Relaxed structures from a DFT study of Se on P's site at the In core of the 30° Shockley partial in InP (F-43m)

They can include metastable forms and reference structures, such as a clean host or a free molecule. Learned potentials proposed many of the starting structures, and made any amorphous part.

The defect in the dipole's cell (In288P287Se, charge +1), relaxed in r2SCAN:
576
Lattice="22.3452 -20.4671 0.9988 21.172 20.4671 -0.9253 0 0 16.707" pbc="T T T"
P 13.006 9.79 -0.406
P 27.51 9.777 -0.255
In 15.435 10.628 -0.275
In 29.902 10.647 -0.34
P 17.893 6.387 -0.228
P 25.137 6.373 -0.195
In 20.311 7.226 -0.192
In 27.538 7.224 -0.249
P 20.284 9.781 -0.207
In 22.696 10.628 -0.202
P 15.468 13.19 -0.248
P 22.699 13.184 -0.162
In 17.892 14.039 -0.171
In 25.104 14.036 -0.197
In 25.209 3.819 -0.136
P 17.968 16.597 -0.076
P 25.131 16.59 -0.113
In 20.392 17.466 -0.055
In 15.858 0.442 0.033
In 22.936 0.412 0.022
P 13.521 -0.48 0.139
In 27.994 -2.986 0.236
In 13.549 -3.034 0.293
P 30.529 -7.23 0.392
P 32.976 -3.745 0.372
In 11.176 -6.566 0.485
In 32.949 -6.328 0.484
P 11.227 -4.051 0.495
P 8.737 -7.281 0.621
In 6.347 -3.005 0.74
In 35.417 -2.938 0.851
P 6.395 -0.442 0.874
In 4.062 0.469 0.996
P 42.965 -0.442 1.101
In 40.572 0.419 1.17
P 4.409 3.003 1.246
P 35.62 -0.401 1.285
In 6.861 3.834 1.306
P 6.922 6.39 1.421
In 35.936 3.904 1.528
P 9.977 -0.638 1.632
P 35.975 6.446 1.566
In 9.361 7.205 1.617
P 11.892 2.921 1.717
P 33.539 3.114 1.71
In 31.131 7.309 1.725
P 31.128 9.846 1.735
In 11.795 10.67 1.664
In 14.302 3.826 1.843
P 14.244 6.383 1.763
P 28.757 6.387 1.83
P 16.654 9.785 1.824
In 26.308 10.628 1.841
In 28.801 3.828 1.907
P 21.522 6.375 1.903
In 16.668 7.227 1.851
In 23.931 7.223 1.895
P 23.902 9.778 1.883
In 19.074 10.631 1.881
P 19.093 13.189 1.92
P 26.305 13.183 1.877
In 21.507 14.043 1.936
P 31.262 -0.462 1.986
P 19.181 2.975 1.952
P 26.413 2.964 1.958
In 21.592 3.821 1.968
P 21.568 16.601 2.03
In 23.979 17.468 2.002
P 24.172 -0.445 2.108
In 12.245 0.411 2.142
In 19.344 0.426 2.132
In 26.57 0.41 2.072
P 16.944 -0.427 2.184
P 19.533 -17.487 2.301
In 21.942 -16.619 2.25
P 22.007 -14.062 2.336
In 24.424 -13.211 2.341
In 21.996 -6.393 2.339
P 21.927 -3.838 2.262
In 17.102 -2.979 2.299
In 24.34 -2.996 2.27
In 33.507 0.639 2.343
In 17.211 -13.185 2.401
P 24.445 -10.652 2.372
P 17.204 -10.635 2.427
In 19.614 -9.791 2.376
In 26.867 -9.809 2.417
P 19.584 -7.237 2.358
P 26.855 -7.25 2.385
In 14.753 -6.401 2.449
P 14.708 -3.846 2.408
P 29.23 -3.843 2.358
In 31.65 -2.965 2.397
In 29.277 -6.402 2.461
In 9.963 -3.102 2.478
P 31.728 -10.686 2.561
In 12.376 -9.813 2.57
P 12.357 -7.266 2.61
P 34.164 -7.22 2.6
In 7.531 -6.434 2.719
In 36.599 -6.405 2.828
P 7.56 -3.884 2.778
In 7.827 0.43 2.804
P 36.661 -3.843 2.92
In 39.108 -3.013 3.018
P 2.977 -0.44 3.103
P 39.373 -0.462 3.239
In 0.589 0.434 3.163
In 36.985 0.368 3.352
P 8.136 2.93 3.378
P 37.102 2.956 3.569
In 10.593 3.725 3.745
P 10.585 6.309 3.728
In 34.772 7.277 3.671
In 32.374 3.985 3.82
P 32.345 6.513 3.798
In 13.001 7.212 3.833
P 13.006 9.786 3.772
In 29.92 10.665 3.838
In 27.549 7.239 3.921
P 27.522 9.793 3.92
In 15.431 10.634 3.902
P 15.457 13.198 3.928
P 15.525 2.97 3.969
P 30.033 2.964 3.965
In 17.951 3.817 4.026
In 25.208 3.822 4.041
P 17.887 6.373 3.951
P 25.148 6.378 3.979
In 20.305 7.221 3.987
P 20.286 9.779 3.969
In 22.699 10.632 3.975
P 22.716 13.191 4.014
In 17.882 14.038 4.01
In 25.124 14.051 3.98
In 30.115 0.382 4.11
P 22.81 2.968 4.064
P 17.947 16.596 4.112
P 25.192 16.613 4.062
In 20.367 17.462 4.127
P 27.728 -0.456 4.197
P 20.579 -0.439 4.206
In 15.659 0.426 4.235
In 22.972 0.417 4.187
P 23.133 -17.475 4.336
In 25.554 -16.612 4.342
In 20.719 -2.99 4.346
In 18.323 -16.627 4.397
P 25.63 -14.055 4.434
In 20.802 -13.207 4.43
P 23.207 -7.244 4.435
In 18.379 -6.393 4.449
P 18.317 -3.84 4.38
P 25.561 -3.849 4.378
In 27.979 -3 4.42
P 13.22 -0.435 4.368
P 18.392 -14.065 4.474
In 28.055 -13.209 4.501
P 20.814 -10.649 4.463
P 28.091 -10.647 4.517
In 16.004 -9.795 4.527
In 23.229 -9.801 4.457
P 15.976 -7.246 4.519
In 25.627 -6.405 4.462
P 32.991 -3.733 4.544
In 13.476 -2.985 4.476
P 13.603 -10.651 4.623
In 30.519 -9.799 4.629
P 30.533 -7.225 4.568
In 11.113 -6.356 4.672
In 32.953 -6.319 4.659
P 11.058 -3.767 4.689
P 8.732 -7.252 4.799
In 6.435 -2.998 4.908
In 35.458 -2.977 5.019
P 6.741 -0.439 4.998
In 4.296 0.428 5.137
In 33.594 0.646 5.14
P 42.886 -0.445 5.292
In 40.498 0.425 5.371
P 4.447 2.982 5.412
P 35.84 -0.475 5.483
In 6.885 3.817 5.463
P 6.934 6.379 5.584
In 35.958 3.899 5.673
P 35.981 6.445 5.74
In 9.365 7.205 5.785
In 11.795 10.671 5.839
P 11.84 2.886 5.925
P 33.572 3.099 5.864
P 14.229 6.36 5.944
In 31.134 7.301 5.903
P 31.128 9.841 5.914
In 14.272 3.795 6.032
In 28.807 3.832 6.03
P 28.755 6.39 6.001
In 16.656 7.215 6.025
P 16.649 9.776 5.996
In 26.307 10.621 6.018
P 19.188 2.974 6.127
P 26.415 2.967 6.13
In 21.598 3.82 6.144
P 21.525 6.375 6.079
In 23.934 7.221 6.067
P 23.901 9.776 6.06
In 19.071 10.624 6.055
P 19.096 13.183 6.091
P 26.299 13.175 6.06
In 21.51 14.042 6.107
P 31.468 -0.386 6.181
P 21.576 16.601 6.193
In 23.986 17.477 6.158
P 16.967 -0.437 6.28
P 24.144 -0.448 6.301
In 19.361 0.424 6.267
In 26.531 0.413 6.27
In 21.927 -16.615 6.429
P 21.923 -3.84 6.449
P 19.517 -17.482 6.474
P 22.003 -14.058 6.512
In 24.418 -13.199 6.519
P 24.447 -10.642 6.548
P 19.582 -7.236 6.543
In 21.994 -6.395 6.521
P 14.709 -3.856 6.535
P 29.258 -3.819 6.529
In 17.101 -2.988 6.455
In 24.335 -2.998 6.452
In 17.212 -13.184 6.574
P 17.205 -10.633 6.611
In 19.615 -9.79 6.557
In 26.87 -9.799 6.596
P 26.866 -7.238 6.561
In 14.758 -6.409 6.605
In 29.29 -6.383 6.636
In 31.678 -2.914 6.568
In 12.102 0.403 6.563
P 31.729 -10.687 6.735
In 12.374 -9.819 6.703
P 12.36 -7.273 6.699
P 34.162 -7.221 6.776
In 7.525 -6.449 6.909
In 9.926 -3.101 6.918
In 36.596 -6.408 7.016
P 7.528 -3.903 7
P 36.649 -3.848 7.125
In 39.089 -2.999 7.206
P 3.009 -0.428 7.19
In 7.682 0.448 7.231
In 0.615 0.435 7.278
P 39.316 -0.446 7.461
In 36.928 0.449 7.597
P 8.091 2.966 7.58
P 9.932 -0.629 7.743
P 37.106 3.005 7.753
In 34.762 7.289 7.833
In 10.561 3.745 7.942
In 32.354 3.91 7.935
P 10.575 6.323 7.907
P 13.006 9.79 7.948
P 32.354 6.46 7.964
In 12.996 7.217 8.01
In 29.905 10.644 8.013
P 15.554 2.975 8.142
P 29.997 2.999 8.129
P 17.893 6.387 8.125
In 27.544 7.22 8.098
P 20.284 9.781 8.147
P 27.512 9.774 8.099
In 15.435 10.628 8.078
P 15.468 13.19 8.103
In 30.165 0.449 8.202
P 22.809 2.965 8.244
In 17.966 3.836 8.197
In 25.212 3.818 8.216
P 25.141 6.372 8.159
In 20.311 7.226 8.161
In 22.696 10.628 8.151
P 22.699 13.184 8.192
In 17.893 14.037 8.181
In 25.104 14.036 8.156
P 25.131 16.591 8.241
P 27.778 -0.44 8.341
P 17.969 16.596 8.274
In 20.393 17.466 8.298
P 20.532 -0.434 8.392
In 15.858 0.442 8.387
In 22.935 0.412 8.376
P 23.142 -17.476 8.5
In 25.565 -16.614 8.499
In 20.701 -2.985 8.523
P 13.521 -0.48 8.493
In 18.339 -16.616 8.578
P 25.633 -14.058 8.599
In 20.806 -13.203 8.609
P 20.82 -10.646 8.64
In 23.235 -9.798 8.636
P 23.216 -7.241 8.612
In 18.364 -6.388 8.628
In 25.634 -6.397 8.637
P 18.294 -3.832 8.559
P 25.575 -3.84 8.552
In 13.548 -3.034 8.647
In 27.994 -2.986 8.586
P 18.398 -14.058 8.65
In 28.062 -13.222 8.668
P 28.092 -10.657 8.691
In 15.987 -9.79 8.703
P 15.955 -7.236 8.7
P 30.529 -7.23 8.745
P 32.975 -3.746 8.72
P 13.576 -10.625 8.799
In 30.518 -9.805 8.804
In 11.176 -6.566 8.839
In 32.949 -6.329 8.836
P 11.226 -4.052 8.849
P 8.738 -7.283 8.976
In 6.347 -3.004 9.094
In 35.415 -2.942 9.199
P 6.395 -0.442 9.228
In 4.062 0.469 9.349
P 42.968 -0.442 9.454
In 40.577 0.421 9.518
P 35.628 -0.403 9.629
P 4.409 3.004 9.6
In 6.861 3.834 9.66
P 6.923 6.39 9.775
In 35.948 3.904 9.854
P 35.977 6.446 9.903
P 9.976 -0.638 9.986
P 33.54 3.126 10.021
In 9.361 7.206 9.971
In 11.796 10.671 10.018
P 11.892 2.922 10.071
P 14.244 6.383 10.116
In 31.14 7.296 10.052
P 31.131 9.837 10.087
In 14.302 3.827 10.197
In 28.81 3.827 10.232
P 28.762 6.386 10.183
In 16.668 7.228 10.204
In 23.93 7.224 10.245
P 16.654 9.785 10.177
P 23.902 9.779 10.236
In 19.074 10.631 10.234
In 26.308 10.628 10.192
P 26.305 13.183 10.23
P 31.257 -0.461 10.324
P 19.181 2.974 10.306
P 26.421 2.965 10.311
In 21.592 3.821 10.32
P 21.522 6.375 10.256
P 19.093 13.189 10.274
In 21.507 14.043 10.29
In 26.569 0.41 10.421
P 21.568 16.601 10.383
In 23.979 17.468 10.355
P 16.944 -0.427 10.537
P 24.171 -0.444 10.462
In 12.245 0.412 10.496
In 19.344 0.426 10.486
P 19.537 -17.485 10.646
In 21.945 -16.618 10.603
P 21.927 -3.838 10.616
In 24.34 -2.995 10.623
In 33.502 0.657 10.608
P 22.008 -14.061 10.688
In 17.213 -13.185 10.746
In 24.425 -13.21 10.695
P 24.446 -10.651 10.725
In 19.615 -9.79 10.728
P 19.584 -7.236 10.711
P 26.857 -7.248 10.738
In 21.996 -6.392 10.692
P 29.231 -3.84 10.71
In 17.102 -2.98 10.652
In 31.652 -2.965 10.745
P 17.204 -10.634 10.779
In 26.868 -9.808 10.77
In 14.753 -6.402 10.801
In 29.279 -6.4 10.813
P 14.708 -3.847 10.762
In 9.963 -3.102 10.832
P 31.728 -10.685 10.915
In 12.375 -9.814 10.918
P 12.357 -7.267 10.964
P 34.164 -7.219 10.953
In 7.531 -6.434 11.071
P 7.56 -3.884 11.131
In 36.601 -6.406 11.18
In 7.827 0.43 11.158
P 36.664 -3.843 11.268
In 39.114 -3.017 11.369
P 2.977 -0.44 11.457
In 0.59 0.434 11.516
P 39.381 -0.465 11.589
In 36.993 0.352 11.698
P 8.136 2.93 11.731
P 37.112 2.946 11.899
In 32.3 4.018 12.038
In 34.784 7.278 12.001
In 10.593 3.726 12.099
P 10.585 6.309 12.081
P 13.006 9.787 12.125
P 32.35 6.526 12.156
In 13.001 7.213 12.187
In 29.92 10.664 12.184
P 15.525 2.97 12.322
P 30.019 2.954 12.322
P 17.886 6.374 12.304
P 25.146 6.379 12.331
In 20.305 7.222 12.339
In 27.544 7.242 12.266
P 20.286 9.779 12.323
P 27.522 9.795 12.272
In 15.431 10.634 12.255
In 22.698 10.633 12.328
P 15.457 13.198 12.282
In 25.123 14.051 12.333
P 22.81 2.968 12.416
In 17.951 3.817 12.379
In 25.208 3.824 12.389
P 22.715 13.192 12.367
In 17.882 14.037 12.364
P 25.192 16.613 12.415
P 27.726 -0.456 12.549
In 22.972 0.417 12.541
In 30.115 0.367 12.457
P 17.947 16.596 12.467
In 20.368 17.461 12.48
P 20.579 -0.439 12.56
In 15.659 0.426 12.589
P 23.133 -17.475 12.691
In 18.341 -16.625 12.742
In 25.555 -16.611 12.696
P 18.317 -3.84 12.733
P 25.562 -3.848 12.731
In 20.719 -2.99 12.699
P 13.22 -0.435 12.722
P 18.391 -14.064 12.825
P 25.63 -14.055 12.788
In 20.804 -13.207 12.783
P 20.814 -10.648 12.815
In 23.23 -9.801 12.81
P 23.208 -7.243 12.789
In 18.379 -6.393 12.802
In 25.628 -6.405 12.816
In 13.475 -2.985 12.829
In 27.98 -3.001 12.773
In 28.055 -13.209 12.855
P 28.092 -10.646 12.87
In 16.005 -9.795 12.877
P 15.975 -7.246 12.872
P 30.534 -7.223 12.921
P 32.992 -3.728 12.898
P 13.602 -10.652 12.975
In 30.52 -9.798 12.983
In 11.114 -6.357 13.025
In 32.954 -6.318 13.012
P 11.058 -3.767 13.043
P 8.732 -7.253 13.151
In 6.434 -2.998 13.261
In 35.467 -2.993 13.373
P 6.74 -0.44 13.351
In 33.587 0.519 13.397
In 4.296 0.428 13.491
P 42.885 -0.445 13.646
In 40.498 0.425 13.726
P 35.861 -0.483 13.838
P 4.447 2.982 13.766
In 6.885 3.817 13.817
P 6.934 6.379 13.938
In 36.105 3.939 14.015
P 35.975 6.463 14.092
In 9.365 7.205 14.139
Se 33.561 3.125 14.241
In 11.795 10.672 14.193
P 11.841 2.887 14.278
P 14.229 6.36 14.298
In 31.116 7.31 14.252
P 16.649 9.777 14.35
P 31.126 9.847 14.265
In 14.273 3.795 14.385
In 28.793 3.846 14.382
P 21.524 6.375 14.432
P 28.745 6.398 14.354
In 16.656 7.216 14.379
In 23.933 7.222 14.42
P 23.9 9.776 14.413
In 19.07 10.624 14.409
In 26.305 10.623 14.37
P 19.096 13.183 14.445
P 26.298 13.175 14.413
P 31.466 -0.382 14.539
P 19.188 2.974 14.479
P 26.411 2.967 14.482
In 21.597 3.82 14.496
In 21.51 14.042 14.461
P 21.576 16.601 14.547
In 23.985 17.477 14.512
P 16.966 -0.437 14.634
In 19.36 0.424 14.621
In 26.534 0.412 14.625
P 24.146 -0.448 14.654
P 19.515 -17.482 14.829
In 21.929 -16.615 14.783
P 21.924 -3.84 14.802
In 17.101 -2.988 14.808
In 24.336 -2.998 14.805
P 22.002 -14.058 14.866
In 17.223 -13.178 14.927
In 24.418 -13.199 14.873
P 24.447 -10.642 14.901
In 19.616 -9.79 14.91
P 19.581 -7.236 14.896
P 26.867 -7.237 14.915
In 21.994 -6.395 14.874
P 14.709 -3.856 14.888
P 29.259 -3.816 14.884
In 31.682 -2.919 14.929
In 12.102 0.404 14.917
P 17.204 -10.63 14.965
In 26.87 -9.798 14.95
In 14.758 -6.409 14.958
In 29.291 -6.382 14.99
P 31.729 -10.686 15.089
In 12.374 -9.82 15.055
P 12.36 -7.275 15.052
P 34.161 -7.22 15.13
In 7.525 -6.448 15.26
In 9.926 -3.101 15.271
In 36.597 -6.41 15.372
P 7.528 -3.903 15.353
P 36.65 -3.85 15.484
P 3.008 -0.428 15.544
In 39.09 -3 15.561
In 0.613 0.435 15.633
In 7.682 0.448 15.585
P 39.312 -0.445 15.815
P 8.091 2.966 15.934
In 36.924 0.441 15.97
P 9.932 -0.628 16.096
P 37.103 3 16.127
In 34.774 7.294 16.209
In 10.561 3.745 16.295
P 10.575 6.323 16.26
P 32.349 6.502 16.318
In 12.997 7.217 16.364
P 15.554 2.975 16.495
P 29.961 2.99 16.484
In 32.265 3.987 16.467
In 30.174 0.44 16.581
P 22.807 2.965 16.596
In 17.966 3.836 16.55
P 20.532 -0.434 16.746
P 27.782 -0.439 16.696
P 23.14 -17.476 16.855
In 18.346 -16.617 16.94
In 25.564 -16.614 16.853
P 18.294 -3.832 16.912
P 25.575 -3.84 16.906
In 20.701 -2.985 16.877
P 18.394 -14.058 17.007
P 25.633 -14.058 16.953
In 20.806 -13.203 16.963
In 28.062 -13.222 17.021
P 28.092 -10.657 17.044
P 20.819 -10.646 16.994
In 23.234 -9.798 16.989
P 23.216 -7.241 16.965
In 18.365 -6.388 16.982
In 25.634 -6.397 16.991
In 15.989 -9.788 17.06
P 15.955 -7.235 17.054
P 13.576 -10.623 17.153
In 30.518 -9.805 17.158
